crystal & case & functional & result \\
\hline
cyclo[CCCH2CHCCHCH2CH](ads) + O(ads) → cyclo[CCCHCH2CHCCHCH](ads) + OH(ads) on Pt(111) & - & rev-vdW-DF2 & stretched C-H bond length in the TS geometry (bond breaking) 1.41 angstrom; length of the forming H-O bond in the transition state 1.23 angstrom; rigid-slab imaginary frequency at the first-order saddle point, given as a positive number 1497 1/cm; Bader charge on the adsorbate in the transition state (net) -0.66 e; E_ZPE(TS) − E_ZPE(IS) -0.17 eV \\
bond scission of adsorbed Ir(CH2CHCH2)2 that gives Ir(CH2CHCH2)(CH2CHCH)* and H* on iridium (100) & - & rev-vdW-DF2 & stretched C-H bond length in the TS geometry (bond breaking) 1.52 angstrom; rigid-slab imaginary frequency at the first-order saddle point, given as a positive number 757 1/cm; Bader charge on the adsorbate in the transition state (net) -0.15 e; E_ZPE(TS) − E_ZPE(IS) -0.12 eV \\
conversion of adsorbed Mo(acac)3 into adsorbed Mo(CH3C(O)CC(CH3)O)(acac)2 plus adsorbed H on Mo(110) covered beforehand with 14.3 Al per nm² & 1.75 nm² cell, acac: acetylacetonate & rev-vdW-DF2 & stretched C-H bond length in the TS geometry (bond breaking) 1.71 angstrom; rigid-slab imaginary frequency at the first-order saddle point, given as a positive number 962 1/cm; Bader charge on the adsorbate in the transition state (net) -2.23 e \\
the reaction Ni(iPr-dad)* → Ni(CH3CH(CH2)NCHCHNCH(CH3)CH3)* + H* on Al-terminated NiAl(100) & iPr-dad: 1,4-diisopropyl-1,4-diazabutadiene & rev-vdW-DF2 & stretched C-H bond length in the TS geometry (bond breaking) 1.52 angstrom; rigid-slab imaginary frequency at the first-order saddle point, given as a positive number 1363 1/cm; Bader charge on the adsorbate in the transition state (net) -3.08 e; E_ZPE(TS) − E_ZPE(IS) -0.19 eV \\
reaction Rh(MeCp)(chd)* → Rh(cyclo[CH2CHCHCHCHCH])(MeCp)* + H* on Rh(111) precovered with 1.3 (MeCp) per nm² & 1.57 nm² cell, chd: 1,3-cyclohexadiene & rev-vdW-DF2 & stretched C-H bond length in the TS geometry (bond breaking) 1.49 angstrom; rigid-slab imaginary frequency at the first-order saddle point, given as a positive number 861 1/cm; Bader charge on the adsorbate in the transition state (net) 0.02 e; E_ZPE(TS) − E_ZPE(IS) -0.15 eV \\